According to PBE0-D3(BJ)//ωB97X-D3(BJ), gas-phase silyl group transfer between TiI4 and SiH2Cl2 producing Ti(SiHCl2)I3 and HI (remark: not checked against measurements) has a reaction enthalpy ΔH_r (298 K) of 144.8 kJ mol⁻¹. According to r2SCAN-D4//ωB97X-D3(BJ), the exchange reaction TaCl5(g) + Al(C2H5)3(g) → Ta(C2H5)Cl4(g) + Al(C2H5)2Cl(g) (remark: not checked against measurements) has a reaction enthalpy ΔH_r (298 K) of -53.0 kJ mol⁻¹. At the RPBE//PBE0-D3(BJ) level, the gas-phase reaction cyclo[CH2CH2CH2CH2CH2CH2CH2CH2] → cyclo[CH2CH2CH2CH2CH2CH2CH2CH] + H shows a heat of reaction, ΔH, at 298 K of 361.4 kJ mol⁻¹. At the ωB97M-V//ωB97X-D3(BJ) level, the gas-phase ligand exchange MoHCp(CO)3 + AlH3 → MoH2(CO)3 + AlH2Cp (remark: not checked against measurements; a species has a lower, rearranged form) shows a reaction enthalpy ΔH_r (298 K) of 248.2 kJ mol⁻¹, a reaction Gibbs energy Δ_rG at 100 °C and 1 bar of 229.2 kJ mol⁻¹, a reaction Gibbs energy Δ_rG at 200 °C and 1 bar of 224.1 kJ mol⁻¹, a reaction Gibbs energy Δ_rG at 300 °C and 1 bar of 219.0 kJ mol⁻¹ and a reaction Gibbs energy Δ_rG at 400 °C and 1 bar of 213.9 kJ mol⁻¹. According to r2SCAN-D4//ωB97X-D3(BJ), the exchange reaction RhCl3(g) + Al(C2H5)3(g) → Rh(C2H5)Cl2(g) + Al(C2H5)2Cl(g) (remark: not checked against measurements; a ground state's spin is unsure) has a reaction enthalpy ΔH_r (298 K) of -199.8 kJ mol⁻¹. At the ωB97M-V//ωB97X-D3(BJ) level, Ru(CH2CHCHCH2)(CO)2 + H2 → RuH2(CH2CHCHCH2)(CO)2 (gas phase, oxidative addition) (remark: this method missed its lab check on transition metals' reaction enthalpies; a species has a lower, rearranged form) shows a reaction enthalpy ΔH_r (298 K) of -38.2 kJ mol⁻¹, a reaction Gibbs energy Δ_rG at 100 °C and 1 bar of 5.4 kJ mol⁻¹, a reaction Gibbs energy Δ_rG at 200 °C and 1 bar of 17.4 kJ mol⁻¹, a reaction Gibbs energy Δ_rG at 300 °C and 1 bar of 29.5 kJ mol⁻¹ and a reaction Gibbs energy Δ_rG at 400 °C and 1 bar of 41.7 kJ mol⁻¹. According to ωB97M-V//ωB97X-D3(BJ), the gas-phase insertion reaction of SiH2 with Al(CH3)3 giving Al(SiH2CH3)(CH3)2 has a reaction enthalpy ΔH_r (298 K) of -208.1 kJ mol⁻¹, a reaction Gibbs energy Δ_rG at 100 °C and 1 bar of -158.1 kJ mol⁻¹, a reaction Gibbs energy Δ_rG at 200 °C and 1 bar of -144.3 kJ mol⁻¹, a reaction Gibbs energy Δ_rG at 300 °C and 1 bar of -130.5 kJ mol⁻¹ and a reaction Gibbs energy Δ_rG at 400 °C and 1 bar of -116.9 kJ mol⁻¹. According to PBE0-D3(BJ), the gas-phase reaction PhEt → cyclo[C(CH2)CHCHCHCHCH] + CH3 (PhEt: ethylbenzene) has a heat of reaction, ΔH, at 298 K of 315.6 kJ mol⁻¹ and a ΔS_reaction (T = 298 K, P = 1 bar) of 158 J/(mol K). At the CCSD(T)//ωB97X-D3(BJ) level, the protonolysis reaction WF6(g) + HCl(g) → WClF5(g) + HF(g) (remark: the same calculation in ωB97M-V missed its lab check on transition metals' reaction enthalpies) shows a reaction enthalpy ΔH_r (298 K) of 37.4 kJ mol⁻¹. According to rev-vdW-DF2//PBE0-D3(BJ), the gas-phase reaction Al(CH3)2I → Al(CH3)2 + I (remark: not checked against measurements) has a heat of reaction, ΔH, at 298 K of 344.3 kJ mol⁻¹. At the PW6B95-D3(BJ)//ωB97X-D3(BJ) level, the gas-phase reaction MoH2Cp2 + Si(OH)(OSiH3)3 → MoH(OSi(OSiH3)3)Cp2 + H2 (second reactant: a molecular model of a lone silanol; surface modeled: silica) (remark: not checked against measurements) shows a reaction enthalpy ΔH_r (298 K) of -25.5 kJ mol⁻¹. According to PW6B95-D3(BJ)//ωB97X-D3(BJ), the formation of WCl4 and CO2 from WOCl4 and CO by gas-phase O-atom transfer (remark: the same calculation in ωB97M-V missed its lab check on transition metals' reaction enthalpies; strong spin-orbit coupling is left out) has a reaction enthalpy ΔH_r (298 K) of 17.5 kJ mol⁻¹.